Calculated properties

r2SCAN on HSE06 geometries gives a sodium substitutional on aluminum in aluminum nitride (charge 0, spin 1, about Cs symmetry, nucleus: N with 3 Al at 1.88 to 1.91 Å and 1 Na at 2.21 Å, with the most spin, mean of 2 alike) (remark: in a test radical the isotropic part was over 25% off the all-electron value) a ¹⁴N isotropic hyperfine coupling constant of 20.0 MHz and a ¹⁴N dipolar HFCC A$_{dip}$ (A∥ = A$_{iso}$ + 2A_dip) of 16.8 MHz.
r2SCAN on HSE06 geometries gives a pair made of a boron-on-nitrogen antisite defect and a boron-on-nitrogen antisite defect in h-boron nitride (at the measured lattice, charge -1, spin 1/2, about Cs symmetry, nucleus: N with 3 B at 1.38 to 1.43 Å, 2.53 Å from the atom with the most spin) (remark: in a test radical the isotropic part was over 25% off the all-electron value) a ¹⁴N isotropic hyperfine coupling constant of -1.19 MHz and a ¹⁴N dipolar HFCC A$_{dip}$ (A∥ = A$_{iso}$ + 2A_dip) of -0.33 MHz.